InAsTe₃ in P2₁/m, orbitals: As In Te by r2SCAN+rVV10 -> computed monolayer Eg,dir − Eg 0.04 eV, depth of the highest occupied state below the vacuum level in an isolated layer 5.31 eV, vacuum potential step across an isolated monolayer 0.00 eV, computed band gap shift of the free-standing single layer relative to the bulk 0.14 eV, 2D magnetization M2D of a freestanding layer 0 μB per nm²